Cl diffusion along the Σ3 (111)[1-10] symmetric tilt grain boundary in bcc Mo by PBEsol (remark: the same calculation in r2SCAN missed its lab check) → E_m(Cl_i) along [1-10], interstitial or interstitialcy 1.53 eV, E_m(Cl_i) along [11-2], interstitial or interstitialcy 1.55 eV